Simulation summary

[PET-OMat-S (machine-learned potential)] BaEu4Y (P4/mmm, No. 123): E_f = 0.05 eV/atom
[PET-OMAD-S (machine-learned potential)] TiPd2In (P4/mmm, No. 123): E_f = -0.58 eV/atom
[rVV10] CaZr2Pt2 (I4/mmm, No. 139): E_f = -0.83 eV/atom
[MACE-MPA-0 (machine-learned potential)] MgCa3O4 (P-43m, No. 215): E_f = -2.84 eV/atom
[DFT-PBEsol] CuAuAg4 (C2/m, No. 12): E_f = 0.02 eV/atom
[DFT-r2SCAN] Hf2Zr2CN3 (Pmm2, No. 25): E_f = -1.76 eV/atom
[r2SCAN-L] BaMgPd2Cd2 (P-3m1, No. 164): E_f = -0.45 eV/atom
[DFT (LDA)] BeRu3Ti4 (Im-3m) (remark: doubtful: it includes the strain energy of another functional's geometry): E_f = -0.58 eV/atom
[MACE-MPA-0+D3(BJ) (machine-learned potential)] CTe2 (Pa-3, No. 205): E_f = 1.20 eV/atom
[DFT-PBEsol] Hf3Rh6Zn2Ga (Immm, No. 71): E_f = -0.85 eV/atom
[DFT (LDA)] InGaBAs3 (Cm, No. 8) (remark: doubtful: it includes the strain energy of another functional's geometry): E_f = -0.04 eV/atom
[rVV10] MgPb2S3 (Immm, No. 71) (remark: doubtful: it includes the strain energy of another functional's geometry): E_f = -0.94 eV/atom
[PET-OMAD-S+D3(BJ) (machine-learned potential)] SrHN (I4mm, No. 107): E_f = -0.86 eV/atom
[rev-vdW-DF2] Zr2CN (Pmma, No. 51): E_f = -1.36 eV/atom
[DFT-PBEsol] ordered In0.5Al0.5S (C2/c, No. 15): E_f = -0.80 eV/atom
[WC] chalcopyrite AgGaSe2 (remark: doubtful: it includes the strain energy of another functional's geometry): E_f = -0.40 eV/atom; vs measured: formation enthalpy -239.4 kJ/mol (298 K, EMF)
[DFT-r2SCAN] TaWRu3 (Cmcm, No. 63): E_f = -0.05 eV/atom
[DFT-r2SCAN] BaSO4 (I41/amd, No. 141): E_f = -2.41 eV/atom; vs measured: BaSO4 (barite, Pnma): formation enthalpy -1465 kJ/mol (298 K)
[DFT-r2SCAN] PtPd2NiGe2 (P-4m2, No. 115): E_f = -0.46 eV/atom
[DFT-PBEsol] TiNbMoCu5 (P4/mmm, No. 123): E_f = 0.05 eV/atom
[WC] Ti6N (Cmmm, No. 65): E_f = -0.66 eV/atom
[MACE-MPA-0 (machine-learned potential)] Ti4CuAgAl6 (C2/m): E_f = -0.33 eV/atom
[rSCAN] ordered KBeP0.5As0.5 (P-6m2, No. 187): E_f = -0.54 eV/atom
[DFT-PBEsol] Au2InGaSe2Te2 (C2): E_f = -0.21 eV/atom
[SCAN+rVV10] Au2B (Pnnm, No. 58): E_f = 0.43 eV/atom
[DFT-HSE06] YScB4 (Immm, No. 71) (remark: doubtful: it includes the strain energy of another functional's geometry): E_f = -0.73 eV/atom
[DFT-PBEsol] Ba2CaPbTe4 (P2/m, No. 10): E_f = -1.38 eV/atom
[r2SCAN+D4] Ba3Sr4O7 (Immm, No. 71): E_f = -2.89 eV/atom
[r2SCAN+rVV10] Zn2BiSbO6 (R-3, No. 148): E_f = -1.55 eV/atom
[MACE-MPA-0 (machine-learned potential)] Hf3Zn2In (P4/mmm): E_f = -0.17 eV/atom
[DFT-HSE06] LuFeNO (P4/mmm, No. 123): E_f = -1.73 eV/atom
[mBEEF] ZrVCr4 (F-43m, No. 216): E_f = 0.26 eV/atom